Simulation summary

[Hf(C3H6NO2)(OH)3(H2O)] dissolved in water, distorted octahedral, singlet, ligand bound by 1 amine N and 1 carboxyl O; ligand, in any protonation state: L-alaninate / ωB97M-V/SMD//B3LYP-D4 with no outer waters / HOMO level: -10.208 eV / ε_LUMO (orbital may be diffuse): 0.664 eV / ΔG_solv (implicit solvent): -181.2 kJ/mol / dipole moment: 13.12 D
aqueous C2H2O2S²⁻, singlet; ligand, in any protonation state: thioglycolate / ωB97M-V/SMD//B3LYP-D4 with no outer waters / HOMO level: -6.967 eV / ε_LUMO (orbital may be diffuse): 1.146 eV / ΔG_solv (implicit solvent): -879.8 kJ/mol / dipole moment μ about the centre of mass: 4.04 D
[RuO2F(OH)2]- (solvent: water), triangular bipyramid, multiplicity 1 / ωB97M-V/SMD//B3LYP-D4 with no outer waters (remark: a closed shell was kept, though an open one is lower) / HOMO level: -9.733 eV / ε_LUMO (orbital may be diffuse): -1.597 eV / ΔG_solv (implicit solvent): -256.0 kJ/mol / dipole moment μ about the centre of mass: 3.34 D
aqueous-phase [Ni(NH2OH)2(H2O)4]2+, octahedral, triplet, ligand bound by 2 amine N, protonated at O on N ×2; ligand, in any protonation state: hydroxylamine / ωB97M-V/SMD//B3LYP-D4 with no outer waters / HOMO level: -10.316 eV / ε_LUMO (orbital may be diffuse): 0.504 eV / ΔG_solv (implicit solvent): -853.2 kJ/mol / dipole moment μ about the centre of mass: 3.80 D